Simulation summary

NaLi2AcP2 (#164) | r²SCAN | volume 20.3 Å³ per atom
Y2Ni3MnGe4 (#115), under biaxial strain of -2.4% in the (001) plane, other dimensions fixed | MACE-MPA-0 (machine-learned potential) | energy relative to the unstrained cell 13.41 meV/atom | mean in-plane stress, positive in tension -5.758 GPa